Calculations on Mg3SnSi2O8 (space group C2/m) ((100) plane strained biaxially by -2%) with DFT-HSE06 yield a mean atomic volume of 12.0 Å³ per atom.
Calculations on CaMgZn2Al2 (space group P-3m1) with DFT-PBEsol yield a mean atomic volume of 19.4 Å³ per atom.
With DFT-r2SCAN, we obtain for Mg2Sc6O (space group Fm-3m) (pressure: 6 GPa) an a of 8.860 angstrom, a density of 3.193 g/cc, an average nearest-neighbour interatomic distance of 2.399 angstrom, a shortest Mg–neighbor distance in the first coordination shell of 3.133 angstrom, a largest Mg–ligand distance in the first coordination shell of 3.133 angstrom and a relative change in volume ΔV/V0 of -7.590 %.
With DFT-HSE06, we obtain for Ag5Ga3 (space group C2/m) an E_f of 0.00 eV atom⁻¹.